Calculated properties

Ni6Sn2Sb in No. 107
functional: r²SCAN+rVV10, with independent particles
film k at 365 nm: 2.18
film refractive index at 365 nm: 2.28